Relaxed structures from a DFT study of interstitial O near the interface of amorphous Al2O3 on amorphous SiO2

They can include metastable forms and reference structures, such as a clean host or a free molecule. Learned potentials proposed many of the starting structures, and made any amorphous part.

A periodic cell (Al52O149Si35, charge -1, net moment 1 μB), relaxed in r2SCAN:
236
Lattice="11 0 0 0 11 0 0 0 24.3453" pbc="T T T"
Al 2.412 8.357 0.059
Al 5.355 0.949 0.153
Al 2.514 2.88 0.168
O 2.876 6.29 0.199
Si 7.15 7.378 0.24
O 4.226 8.624 0.346
O 1.074 1.901 0.379
Si 8.919 5.108 0.403
O 4.083 2.12 0.529
Al 6.002 4.775 0.57
O 2.453 10.224 0.624
Al 0.957 0.155 0.764
Al 10.532 2.756 0.841
O 9.422 1.507 1.145
O 7.658 4.312 1.114
O 6.076 6.505 1.149
Al 9.864 7.723 1.252
O 8.102 8.267 1.256
O 9.582 5.991 1.629
O 1.871 7.933 1.7
Al 3.908 9.893 1.668
O 5.157 0.138 1.754
O 2.638 3.671 1.792
Al 2.385 6.243 1.944
O 5.444 4.067 2.06
Al 4.174 2.918 2.207
O 10.934 3.499 2.382
O 0.667 10.79 2.497
Al 8.52 1.239 2.559
O 10.525 8.495 2.622
Al 7.405 9.064 2.838
O 7.51 10.806 2.784
Al 5.427 6.742 2.892
O 5.771 8.451 2.886
Al 1.286 9.112 2.908
Al 7.145 4.084 2.99
Al 10.33 5.1 3
O 1.196 5.483 2.981
O 7.095 2.239 3.094
Al 1.5 3.621 3.244
O 3.691 6.38 3.171
O 3.103 9.773 3.224
Al 5.939 0.824 3.285
O 4.438 1.951 3.645
O 8.775 4.343 3.659
Al 0.35 0.785 3.917
O 9.655 1.339 3.921
O 1.669 1.923 3.908
O 6.4 5.604 3.865
O 8.37 8.373 4.104
O 10.159 6.246 4.307
Al 10.192 7.969 4.362
O 2.762 3.995 4.456
O 1.002 8.468 4.538
O 5.561 10.779 4.698
Al 3.019 5.693 4.797
Al 3.89 10.181 4.75
Al 3.184 2.269 5.008
Al 9.466 2.389 5.345
O 10.9 3.409 5.324
Al 9.14 5.182 5.348
O 0.267 10.813 5.437
O 3.009 0.46 5.616
O 4.461 5.576 5.714
Al 6.24 5.906 5.722
O 3.566 8.729 5.71
Al 7.875 8.184 5.834
O 7.986 6.37 5.932
O 8.408 3.619 6.01
Al 1.867 8.242 6.023
O 7.962 10.009 6.133
O 2.026 6.513 6.159
O 6.084 7.68 6.213
O 9.845 8.347 6.19
Al 6.495 10.995 6.266
Al 9.691 10.386 6.436
Al 1.601 0.06 6.595
O 9.54 1.214 6.64
O 6.591 1.637 6.625
O 3.611 2.884 6.706
O 10.28 5.516 6.737
Al 0.041 3.994 6.964
O 6.182 4.56 6.966
Al 4.708 8.422 7.034
Al 7.191 3.138 7.161
Al 4.438 4.515 7.237
O 5.58 9.949 7.292
O 1.642 9.442 7.391
O 1.262 1.427 7.628
O 1.637 4.234 7.589
Al 9.89 6.929 7.718
Al 1.977 5.933 7.99
Al 2.493 2.753 8.145
O 10.147 3.11 8.25
O 3.793 6.006 8.167
O 10.087 10.518 8.188
Al 10.495 1.336 8.256
O 0.526 6.947 8.52
O 8.751 8.175 8.519
O 3.942 8.816 8.629
O 8.713 5.769 8.743
O 7.479 3.31 8.927
O 4.423 3.752 8.997
Al 2.315 9.3 9.115
Al 5.665 9.697 9.05
Al 9.177 4.156 9.348
Al 8.916 9.755 9.265
Al 7.717 7.046 9.402
O 7.296 10.451 9.388
O 6.196 7.991 9.618
O 5.04 0.284 9.701
O 2.013 2.702 9.838
O 2.11 5.478 9.842
Al 6.022 3.739 9.852
Al 3.934 5.399 9.979
O 2.334 10.858 9.96
O 10.792 1.153 10.134
O 10.897 4.76 10.107
O 5.787 5.391 10.388
Al 0.633 6.58 10.397
O 1.861 8.1 10.437
Al 6.653 0.747 10.556
Al 1.528 1.306 10.777
O 9.539 9.982 10.856
O 8.255 1.291 11.005
Al 1.509 4.094 11
Al 3.952 10.912 11.032
O 9.022 4.067 11.073
O 10.288 7.436 11.119
Si 9.641 0.531 11.199
O 6.036 2.614 11.233
O 4.056 6.829 11.161
O 7.778 6.89 11.152
Al 5.891 7.062 11.249
Si 3.013 7.995 11.632
O 3.226 4.105 11.689
O 3.841 9.327 11.658
O 5.744 0.049 11.954
O 2.937 0.94 12.075
O 0.891 2.623 12.094
O 1.047 5.601 12.099
Si 9.073 7.237 12.115
Si 8.931 4.426 12.629
O 10.237 0.803 12.682
Si 6.308 3.053 12.823
O 6.01 7.819 12.833
O 7.394 4.198 13.007
O 9.298 5.924 13.041
O 2.323 7.632 13.048
O 8.581 8.393 13.142
Si 10.814 2.202 13.274
Si 3.466 3.936 13.281
Si 5.998 0.282 13.531
O 9.824 3.428 13.503
O 5.048 3.789 13.494
Si 1.65 6.211 13.473
Si 3.108 1.031 13.711
O 6.739 1.724 13.653
Si 7.09 8.482 13.81
O 2.888 2.596 14.032
O 2.778 5.187 14.056
O 4.53 0.456 14.192
O 6.82 10.066 14.155
O 2.019 0.105 14.458
O 0.545 6.482 14.614
O 0.196 1.848 14.806
O 7.095 7.761 15.264
Si 0.973 0.661 15.563
Si 10.942 6.559 16.096
O 0.06 10.476 16.137
O 9.765 5.475 16.392
O 10.323 8.028 16.402
O 1.778 1.282 16.805
Si 6.866 7.855 16.846
O 1.138 6.278 17.143
O 5.392 7.298 17.218
Si 10.645 9.37 17.239
O 7.065 9.431 17.317
O 8.169 1.181 17.614
O 1.682 3.746 17.618
O 7.78 6.736 17.581
Si 8.845 5.541 17.734
O 3.212 8.344 17.912
O 8.228 4.021 17.953
Si 1.846 2.224 18.089
O 9.414 9.932 18.108
Si 7.951 10.585 18.09
Si 1.84 5.257 18.159
O 3.4 5.697 18.191
Si 4.207 7.111 18.263
O 0.735 9.025 18.368
Si 8.029 2.525 18.587
O 3.287 2.012 18.805
O 9.764 6.094 18.96
Si 2.205 9.011 18.976
O 0.738 1.751 19.201
O 6.54 2.305 19.231
O 2.624 10.521 19.267
O 1.121 5.282 19.626
O 7.269 10.772 19.559
O 4.688 7.22 19.826
Si 3.326 0.814 19.898
O 9.063 2.417 19.854
O 4.828 0.445 20.214
Si 6.339 0.969 20.153
Si 10.686 5.752 20.249
O 2.325 8.117 20.328
Si 0.804 1.416 20.803
O 9.744 4.699 21.03
Si 3.645 7.495 21.049
O 2.394 1.269 21.168
Si 9.578 3.136 21.229
O 0.004 0.102 21.268
O 0.007 6.82 21.388
O 0.067 2.604 21.606
O 6.644 1.321 21.666
O 3.346 6.167 21.913
O 4.324 8.588 22.031
O 9.957 8.975 22.117
O 8.54 2.857 22.433
Si 10.151 10.515 22.535
Si 0.037 7.864 22.615
O 8.727 0.249 22.726
Si 7.728 1.509 22.834
O 1.558 8.325 22.922
O 2.503 4.02 23.252
Si 3.429 5.328 23.296
Si 5.073 9.101 23.34
O 5.143 10.674 23.374
O 6.498 8.329 23.49
O 4.968 4.883 23.577
O 8.04 6.203 23.868
O 10.904 10.509 23.944
O 10.508 7.375 24.06
O 6.875 1.7 24.187
O 10.028 4.127 24.207

A periodic cell (Al52O149Si35, charge -1, net moment 1 μB), relaxed in r2SCAN:
236
Lattice="11 0 0 0 11 0 0 0 24.3453" pbc="T T T"
Al 2.412 8.361 0.058
Al 5.356 0.951 0.152
Al 2.513 2.881 0.168
O 2.876 6.293 0.199
Si 7.149 7.381 0.24
O 4.225 8.628 0.346
O 1.072 1.903 0.377
Si 8.918 5.111 0.403
O 4.083 2.123 0.527
Al 6.001 4.778 0.57
O 2.452 10.229 0.622
Al 0.955 0.158 0.763
Al 10.531 2.759 0.841
O 9.422 1.509 1.144
O 7.657 4.315 1.113
O 6.075 6.508 1.149
Al 9.864 7.726 1.251
O 8.101 8.269 1.256
O 9.581 5.993 1.629
O 1.87 7.937 1.699
Al 3.906 9.898 1.666
O 5.156 0.141 1.753
O 2.637 3.669 1.792
Al 2.385 6.248 1.944
O 5.443 4.069 2.059
Al 4.174 2.92 2.206
O 10.933 3.501 2.381
O 0.666 10.793 2.497
Al 8.519 1.242 2.558
O 10.525 8.498 2.622
Al 7.406 9.066 2.838
O 7.51 10.808 2.785
Al 5.427 6.745 2.892
O 5.772 8.453 2.888
Al 1.285 9.115 2.908
Al 7.145 4.087 2.989
Al 10.33 5.102 2.999
O 1.195 5.485 2.978
O 7.095 2.242 3.094
Al 1.5 3.623 3.243
O 3.69 6.384 3.172
O 3.103 9.776 3.223
Al 5.939 0.826 3.285
O 4.437 1.953 3.645
O 8.774 4.346 3.659
Al 0.35 0.787 3.917
O 9.655 1.341 3.921
O 1.669 1.925 3.909
O 6.4 5.606 3.865
O 8.37 8.375 4.103
O 10.16 6.248 4.306
Al 10.192 7.971 4.361
O 2.761 3.998 4.455
O 1.002 8.47 4.537
Al 3.89 10.184 4.75
O 5.561 10.782 4.697
Al 3.02 5.695 4.798
Al 3.184 2.272 5.008
Al 9.466 2.391 5.345
O 10.899 3.412 5.324
Al 9.141 5.184 5.348
O 0.267 10.815 5.437
O 3.009 0.463 5.615
O 4.461 5.577 5.714
Al 6.24 5.908 5.722
O 3.567 8.731 5.71
Al 7.875 8.186 5.833
O 7.986 6.372 5.931
O 8.408 3.622 6.01
Al 1.867 8.244 6.022
O 7.962 10.011 6.132
O 2.027 6.515 6.159
O 6.084 7.682 6.213
O 9.845 8.349 6.19
Al 6.495 10.997 6.266
Al 9.691 10.388 6.436
Al 1.601 0.061 6.595
O 9.54 1.216 6.64
O 6.591 1.639 6.625
O 3.611 2.887 6.706
O 10.28 5.518 6.737
Al 0.041 3.996 6.963
O 6.183 4.563 6.966
Al 4.709 8.424 7.034
Al 7.192 3.14 7.161
Al 4.439 4.517 7.237
O 5.58 9.951 7.292
O 1.642 9.444 7.39
O 1.262 1.429 7.627
O 1.637 4.236 7.588
Al 9.89 6.931 7.718
Al 1.978 5.934 7.99
Al 2.492 2.755 8.144
O 10.147 3.112 8.25
O 3.793 6.008 8.167
O 10.087 10.52 8.187
Al 10.495 1.338 8.256
O 0.527 6.949 8.52
O 8.751 8.177 8.519
O 3.942 8.818 8.629
O 8.713 5.771 8.742
O 7.48 3.312 8.927
O 4.425 3.755 8.997
Al 5.666 9.699 9.05
Al 2.316 9.301 9.114
Al 9.178 4.158 9.348
Al 8.916 9.757 9.265
Al 7.717 7.047 9.401
O 7.296 10.453 9.388
O 6.196 7.993 9.618
O 5.04 0.286 9.701
O 2.014 2.704 9.837
O 2.111 5.479 9.841
Al 6.023 3.742 9.852
Al 3.935 5.4 9.978
O 2.334 10.859 9.959
O 10.792 1.155 10.133
O 10.898 4.761 10.107
O 5.789 5.394 10.388
Al 0.634 6.581 10.397
O 1.862 8.101 10.436
Al 6.653 0.749 10.556
Al 1.529 1.308 10.776
O 9.539 9.983 10.856
O 8.256 1.293 11.005
Al 1.51 4.096 10.999
Al 3.953 10.913 11.032
O 9.02 4.069 11.072
O 10.289 7.439 11.118
Si 9.642 0.533 11.198
O 6.037 2.617 11.234
O 4.058 6.83 11.161
O 7.779 6.893 11.152
Al 5.891 7.064 11.249
Si 3.014 7.997 11.632
O 3.227 4.107 11.689
O 3.842 9.328 11.657
O 5.744 0.052 11.954
O 2.938 0.941 12.075
O 0.892 2.625 12.093
O 1.047 5.602 12.099
Si 9.074 7.239 12.114
Si 8.931 4.428 12.628
O 10.238 0.805 12.681
Si 6.308 3.056 12.824
O 6.011 7.822 12.832
O 7.395 4.2 13.009
O 9.298 5.926 13.04
O 2.325 7.633 13.048
O 8.582 8.395 13.142
Si 10.815 2.204 13.273
Si 3.467 3.938 13.281
Si 5.998 0.284 13.531
O 9.826 3.431 13.502
O 5.048 3.793 13.494
Si 1.65 6.213 13.473
Si 3.109 1.032 13.711
O 6.738 1.726 13.654
Si 7.091 8.485 13.81
O 2.89 2.597 14.032
O 2.777 5.188 14.056
O 4.531 0.456 14.192
O 6.821 10.068 14.155
O 2.019 0.107 14.458
O 0.545 6.485 14.614
O 0.196 1.85 14.806
O 7.095 7.763 15.264
Si 0.973 0.663 15.563
Si 10.942 6.561 16.096
O 0.06 10.478 16.137
O 9.765 5.477 16.391
O 10.323 8.03 16.402
O 1.778 1.283 16.805
Si 6.866 7.857 16.846
O 1.138 6.28 17.142
O 5.392 7.3 17.218
Si 10.644 9.372 17.239
O 7.065 9.433 17.317
O 8.17 1.183 17.614
O 1.681 3.748 17.618
O 7.78 6.738 17.58
Si 8.846 5.543 17.734
O 3.212 8.346 17.912
O 8.229 4.023 17.953
Si 1.846 2.226 18.088
O 9.415 9.934 18.108
Si 7.951 10.587 18.09
Si 1.84 5.258 18.159
O 3.4 5.698 18.19
Si 4.206 7.112 18.263
O 0.734 9.027 18.368
Si 8.029 2.527 18.587
O 3.287 2.014 18.805
O 9.764 6.097 18.959
Si 2.205 9.013 18.976
O 0.738 1.752 19.201
O 6.54 2.308 19.23
O 2.624 10.523 19.267
O 1.12 5.284 19.626
O 7.269 10.775 19.559
O 4.687 7.222 19.826
Si 3.327 0.816 19.898
O 9.064 2.419 19.854
O 4.829 0.447 20.214
Si 6.339 0.972 20.152
Si 10.686 5.754 20.248
O 2.324 8.119 20.328
Si 0.804 1.419 20.804
O 9.742 4.702 21.028
Si 3.644 7.497 21.05
O 2.395 1.272 21.168
Si 9.579 3.138 21.228
O 0.005 0.107 21.271
O 0.007 6.821 21.388
O 0.068 2.61 21.604
O 6.644 1.326 21.666
O 3.345 6.169 21.913
O 4.323 8.589 22.032
O 9.957 8.977 22.115
O 8.543 2.857 22.434
Si 10.15 10.516 22.536
Si 0.037 7.866 22.614
O 8.725 0.249 22.726
Si 7.728 1.51 22.834
O 1.557 8.328 22.922
O 2.502 4.022 23.253
Si 3.428 5.33 23.296
Si 5.072 9.103 23.339
O 5.143 10.677 23.372
O 6.498 8.333 23.491
O 4.967 4.886 23.577
O 8.039 6.206 23.868
O 10.9 10.508 23.947
O 10.507 7.377 24.06
O 6.876 1.703 24.187
O 10.028 4.13 24.207

A periodic cell (Al52O149Si35), relaxed in r2SCAN:
236
Lattice="11 0 0 0 11 0 0 0 24.3453" pbc="T T T"
Al 2.402 8.418 0.031
Al 5.368 1.005 0.123
Al 2.511 2.912 0.131
O 2.893 6.347 0.192
Si 7.143 7.425 0.242
O 4.207 8.711 0.346
O 1.056 1.956 0.352
Si 8.912 5.161 0.406
O 4.086 2.162 0.498
Al 6.01 4.822 0.574
O 2.396 10.303 0.584
Al 0.888 0.22 0.743
Al 10.531 2.816 0.837
O 7.662 4.356 1.131
O 9.46 1.538 1.171
O 6.079 6.551 1.166
Al 9.869 7.766 1.22
O 8.111 8.316 1.242
O 9.556 6.045 1.643
Al 3.85 10.02 1.598
O 5.156 0.196 1.729
O 1.882 8.008 1.682
O 2.644 3.697 1.761
Al 2.397 6.328 1.926
O 5.444 4.11 2.061
Al 4.18 2.951 2.172
O 10.929 3.547 2.395
O 0.639 10.876 2.495
Al 8.522 1.284 2.562
O 10.537 8.544 2.584
Al 7.436 9.105 2.827
O 7.517 10.849 2.778
O 1.199 5.545 2.936
Al 5.447 6.782 2.905
Al 1.28 9.201 2.862
Al 7.138 4.119 2.994
Al 10.327 5.149 2.989
O 5.83 8.466 2.95
O 7.095 2.282 3.088
Al 1.529 3.7 3.192
O 3.699 6.451 3.176
O 3.083 9.881 3.169
Al 5.942 0.87 3.254
O 4.423 1.992 3.625
O 8.767 4.386 3.691
Al 0.331 0.883 3.907
O 1.651 2.02 3.917
O 6.359 5.607 3.913
O 9.62 1.391 3.962
O 8.419 8.421 4.093
O 10.182 6.284 4.311
Al 10.221 8.011 4.313
O 2.788 4.082 4.42
O 1.005 8.558 4.5
Al 3.876 10.293 4.677
O 5.563 10.818 4.658
Al 3.053 5.766 4.773
Al 3.169 2.353 4.989
Al 9.148 5.215 5.346
Al 9.424 2.427 5.394
O 10.859 3.426 5.414
O 0.265 10.91 5.438
O 3.013 0.547 5.594
O 3.578 8.813 5.613
O 4.421 5.704 5.824
Al 6.229 5.937 5.755
Al 7.887 8.213 5.797
O 7.987 6.402 5.934
Al 1.892 8.347 5.963
O 8.39 3.68 6.088
O 2.022 6.603 6.119
O 7.991 10.038 6.113
Al 6.514 0.028 6.2
O 6.107 7.735 6.183
O 9.903 8.378 6.173
Al 9.708 10.467 6.411
O 6.573 1.679 6.505
Al 1.609 0.174 6.578
O 9.517 1.268 6.712
O 3.522 2.978 6.691
O 10.285 5.576 6.737
Al 4.734 8.54 6.901
Al 10.96 4.013 7.046
O 6.111 4.579 7.027
Al 7.117 3.144 7.152
Al 4.359 4.546 7.275
O 1.702 9.542 7.34
O 5.597 10.022 7.256
Al 10.014 7.091 7.582
O 1.271 1.479 7.692
O 1.546 4.278 7.691
Al 1.914 5.98 7.852
Al 2.506 2.83 8.25
O 10.122 10.5 8.158
Al 10.513 1.339 8.317
O 3.604 5.888 8.347
O 10.114 3.135 8.37
O 0.62 7.114 8.439
O 8.742 8.14 8.45
O 3.993 8.773 8.528
O 8.038 5.499 8.646
O 7.325 3.135 8.971
O 4.243 3.615 8.991
Al 2.42 9.396 9.018
Al 5.691 9.656 9.004
O 9.461 5.866 9.059
Al 8.914 9.747 9.186
O 7.311 10.439 9.299
Al 8.943 3.998 9.379
Al 7.718 7.088 9.413
O 5.042 0.165 9.721
O 6.208 7.981 9.67
O 1.908 2.742 9.938
Al 5.823 3.626 9.851
O 2.418 10.872 9.972
O 10.821 1.044 10.162
Al 3.734 5.337 10.151
O 1.767 5.472 10.151
Al 0.722 6.919 10.25
O 1.929 8.243 10.349
O 5.62 5.273 10.426
Al 6.663 0.687 10.52
Al 1.564 1.251 10.818
O 9.507 9.875 10.797
O 9.672 4.036 10.949
O 8.286 1.234 10.957
O 7.825 6.773 11.123
O 4.018 6.872 11.144
Al 4.021 10.847 11.119
Si 9.645 0.417 11.197
O 5.902 2.425 11.16
Al 5.873 6.961 11.246
O 10.394 7.302 11.237
Al 1.509 3.971 11.272
O 3.302 4.154 11.707
Si 2.963 7.999 11.655
O 3.724 9.34 11.904
O 5.815 10.927 11.941
O 3.062 0.985 12.076
Si 9.095 7.089 12.149
O 0.919 2.386 12.193
O 7.531 4.028 12.373
Si 9.125 4.272 12.447
O 0.883 4.991 12.571
O 10.197 0.614 12.706
Si 6.394 2.968 12.668
O 2.031 7.393 12.807
O 6.044 7.735 12.814
O 9.273 5.758 13.043
O 8.609 8.262 13.148
Si 10.772 2.008 13.321
Si 3.652 4.01 13.314
O 5.251 3.842 13.403
Si 6.086 0.236 13.508
O 9.714 3.191 13.464
O 6.842 1.685 13.551
Si 1.614 5.998 13.567
Si 3.217 1.088 13.713
Si 7.114 8.405 13.809
O 3.054 2.668 14.027
O 3.014 5.29 14.079
O 6.889 10.006 14.127
O 4.638 0.489 14.183
O 2.121 0.173 14.456
O 0.633 6.432 14.753
O 0.16 1.73 14.856
O 7.092 7.721 15.274
Si 1.058 0.62 15.598
Si 10.961 6.531 16.199
O 0.225 10.376 16.154
O 9.781 5.443 16.443
O 10.318 7.999 16.451
O 1.84 1.3 16.814
Si 6.876 7.843 16.862
O 5.397 7.293 17.222
O 1.135 6.284 17.272
Si 10.676 9.343 17.269
O 7.087 9.422 17.317
O 8.156 1.189 17.612
O 7.791 6.733 17.603
O 1.714 3.744 17.653
Si 8.841 5.525 17.77
O 3.203 8.325 17.908
O 8.198 4.019 17.971
Si 1.876 2.219 18.118
O 9.441 9.979 18.072
Si 7.961 10.591 18.088
Si 1.864 5.239 18.24
O 3.422 5.69 18.257
Si 4.219 7.113 18.278
O 0.716 8.989 18.439
Si 8.014 2.523 18.598
O 3.306 2.008 18.853
O 9.767 6.065 18.994
Si 2.209 8.996 18.984
O 0.752 1.72 19.202
O 6.526 2.293 19.236
O 2.637 10.51 19.244
O 7.287 10.772 19.564
O 1.131 5.224 19.697
O 4.724 7.265 19.83
Si 3.336 0.784 19.918
O 9.06 2.424 19.86
O 4.837 0.407 20.237
Si 6.339 0.958 20.16
Si 10.693 5.729 20.28
O 2.343 8.115 20.339
Si 0.804 1.389 20.806
Si 3.675 7.522 21.049
O 9.745 4.697 21.079
O 2.389 1.214 21.187
Si 9.595 3.128 21.234
O 10.973 0.096 21.278
O 0.02 6.826 21.387
O 0.088 2.599 21.594
O 6.639 1.352 21.668
O 3.38 6.198 21.912
O 4.319 8.629 22.036
O 9.925 8.961 22.127
O 8.582 2.835 22.455
Si 10.113 10.502 22.535
Si 0.033 7.869 22.605
O 8.681 0.219 22.728
Si 7.73 1.512 22.831
O 1.54 8.372 22.907
O 2.5 4.073 23.24
Si 3.44 5.369 23.295
Si 5.068 9.156 23.334
O 5.135 10.728 23.357
O 6.485 8.378 23.502
O 4.973 4.915 23.589
O 8.021 6.242 23.871
O 10.844 10.508 23.959
O 10.524 7.354 24.052
O 6.899 1.732 24.196
O 10.025 4.184 24.215

A periodic cell (Al52O149Si35), relaxed in r2SCAN:
236
Lattice="11 0 0 0 11 0 0 0 24.3453" pbc="T T T"
Al 5.353 0.958 0.143
Al 2.394 8.367 0.052
Al 2.499 2.873 0.155
O 2.865 6.295 0.194
Si 7.136 7.376 0.248
O 1.053 1.905 0.385
Si 8.911 5.112 0.417
O 4.205 8.646 0.358
O 4.069 2.116 0.52
Al 5.997 4.771 0.57
O 2.415 10.241 0.618
Al 0.914 0.162 0.771
Al 10.519 2.763 0.853
O 7.653 4.313 1.133
O 9.425 1.504 1.174
O 6.063 6.501 1.157
Al 9.856 7.721 1.247
O 8.093 8.263 1.262
Al 3.866 9.933 1.644
O 5.145 0.144 1.747
O 9.568 5.992 1.651
O 1.847 7.939 1.691
O 2.627 3.664 1.785
Al 2.371 6.255 1.931
O 5.436 4.058 2.059
Al 4.165 2.91 2.192
O 10.921 3.509 2.398
O 0.639 10.793 2.512
Al 8.507 1.231 2.574
O 10.512 8.482 2.628
Al 7.407 9.053 2.844
O 7.499 10.797 2.796
Al 5.413 6.736 2.89
O 5.787 8.428 2.93
Al 1.265 9.116 2.9
Al 7.131 4.075 2.991
Al 10.317 5.101 3.018
O 1.198 5.494 3.002
O 7.083 2.232 3.109
Al 1.502 3.625 3.227
O 3.673 6.389 3.162
O 3.081 9.78 3.209
Al 5.925 0.816 3.277
O 4.417 1.944 3.638
O 8.755 4.34 3.691
Al 0.329 0.788 3.93
O 1.642 1.933 3.921
O 6.367 5.586 3.881
O 9.628 1.328 3.955
O 8.378 8.368 4.118
O 10.162 6.229 4.347
Al 10.187 7.956 4.363
O 2.75 4.003 4.454
O 0.981 8.483 4.542
Al 3.866 10.184 4.729
O 5.542 10.761 4.683
Al 2.966 5.713 4.766
Al 3.165 2.271 4.996
Al 9.433 2.374 5.375
O 10.858 3.396 5.361
Al 9.123 5.164 5.366
O 0.25 10.823 5.465
O 2.997 0.461 5.614
O 4.399 5.646 5.724
Al 6.2 5.913 5.711
O 3.541 8.731 5.697
Al 7.862 8.167 5.829
O 7.96 6.351 5.949
Al 1.846 8.254 6.022
O 8.37 3.607 6.053
O 7.96 9.991 6.148
O 1.968 6.522 6.176
O 6.074 7.68 6.221
O 9.838 8.314 6.223
Al 6.476 10.96 6.237
Al 9.684 10.388 6.454
Al 1.599 0.075 6.606
O 6.532 1.605 6.59
O 9.516 1.21 6.686
O 3.58 2.897 6.683
O 10.244 5.488 6.789
Al 0.037 3.974 6.984
O 6.098 4.557 6.957
Al 4.686 8.428 7.006
Al 7.074 3.117 7.09
Al 4.345 4.551 7.198
O 5.562 9.941 7.283
O 1.639 9.449 7.403
O 1.621 4.227 7.621
O 1.269 1.433 7.663
Al 9.879 6.951 7.702
Al 1.911 5.936 7.992
Al 2.533 2.773 8.189
O 3.713 5.996 8.21
O 10.098 10.501 8.209
Al 10.508 1.318 8.277
O 10.13 3.101 8.287
O 0.479 6.938 8.569
O 8.755 8.155 8.563
O 3.942 8.794 8.625
O 8.645 5.741 8.752
O 7.365 3.284 8.894
O 4.289 3.715 8.954
Al 5.655 9.677 9.034
Al 2.327 9.307 9.109
Al 8.966 4.081 9.159
Al 8.912 9.751 9.271
Al 7.693 7.045 9.414
O 7.292 10.442 9.353
O 5.035 0.262 9.676
O 6.188 7.986 9.65
Al 5.87 3.71 9.785
O 2.003 2.708 9.88
O 2.002 5.458 9.886
Al 3.849 5.408 10.011
O 2.35 10.85 9.979
O 10.815 1.138 10.16
O 10.835 4.673 10.305
O 5.714 5.36 10.352
Al 0.654 6.638 10.439
Al 6.657 0.739 10.491
O 1.863 8.121 10.454
Al 1.555 1.289 10.789
O 8.27 1.369 10.899
O 9.554 4.195 10.905
O 9.477 10.004 10.883
Al 3.98 10.915 11.032
O 5.931 2.525 11.11
Al 1.552 4.067 11.083
O 10.279 7.435 11.146
Si 9.623 0.557 11.191
O 4.027 6.838 11.182
O 7.768 6.834 11.165
Al 5.862 7.047 11.255
O 3.305 4.154 11.658
Si 3.011 8.027 11.661
O 3.858 9.342 11.682
O 5.808 0.026 11.918
O 3 0.979 12.065
Si 9.049 7.254 12.122
O 0.935 2.589 12.151
O 1.086 5.576 12.177
O 7.578 4.069 12.375
Si 9.105 4.451 12.548
Si 6.386 3.033 12.626
O 10.169 0.829 12.694
O 6.01 7.821 12.83
O 9.303 5.931 13.049
O 2.302 7.675 13.067
Si 3.643 4.031 13.246
O 8.568 8.392 13.15
Si 10.837 2.169 13.306
O 5.256 3.932 13.345
Si 6.067 0.307 13.486
O 6.817 1.765 13.535
O 9.861 3.431 13.481
Si 1.724 6.221 13.521
Si 3.2 1.108 13.696
Si 7.075 8.495 13.822
O 3.083 2.691 13.994
O 2.962 5.277 14.025
O 6.862 10.093 14.142
O 4.617 0.514 14.164
O 2.096 0.21 14.447
O 0.625 6.412 14.672
O 0.21 1.846 14.834
O 7.071 7.776 15.269
Si 1.036 0.675 15.584
Si 10.984 6.543 16.14
O 0.153 10.451 16.108
O 9.796 5.465 16.404
O 10.367 8.023 16.381
O 1.819 1.303 16.824
Si 6.876 7.86 16.863
O 1.159 6.282 17.206
O 5.414 7.283 17.242
Si 10.683 9.369 17.22
O 7.078 9.434 17.324
O 8.178 1.192 17.605
O 7.817 6.745 17.564
O 1.697 3.745 17.652
Si 8.862 5.535 17.742
O 8.228 4.022 17.947
O 3.227 8.331 17.915
Si 1.866 2.225 18.129
O 9.441 9.955 18.05
Si 7.972 10.595 18.084
Si 1.864 5.249 18.211
O 3.424 5.687 18.229
Si 4.225 7.106 18.288
O 0.748 9.022 18.368
Si 8.033 2.528 18.591
O 3.302 2.014 18.849
O 9.78 6.075 18.969
Si 2.219 9.003 18.977
O 0.75 1.726 19.218
O 6.543 2.3 19.227
O 2.64 10.514 19.26
O 7.305 10.78 19.561
O 1.137 5.264 19.67
O 4.704 7.234 19.847
Si 3.341 0.794 19.92
O 9.07 2.424 19.855
O 4.847 0.417 20.214
Si 6.351 0.963 20.152
Si 10.694 5.741 20.268
O 2.327 8.109 20.328
Si 0.809 1.39 20.824
O 9.753 4.693 21.052
Si 3.645 7.496 21.059
O 2.399 1.229 21.191
Si 9.589 3.128 21.236
O 10.995 0.087 21.294
O 0.002 6.828 21.388
O 0.076 2.591 21.612
O 6.64 1.334 21.665
O 3.343 6.165 21.914
O 4.302 8.592 22.049
O 9.924 8.963 22.136
O 8.553 2.848 22.442
Si 0.02 7.861 22.619
Si 10.124 10.502 22.551
O 8.703 0.24 22.737
Si 7.722 1.512 22.835
O 1.535 8.339 22.921
O 2.489 4.022 23.25
Si 3.42 5.326 23.295
Si 5.061 9.107 23.349
O 5.139 10.679 23.373
O 6.481 8.329 23.503
O 4.956 4.877 23.584
O 8.026 6.199 23.882
O 10.859 10.49 23.971
O 10.502 7.349 24.064
O 6.871 1.715 24.19
O 10.021 4.133 24.222
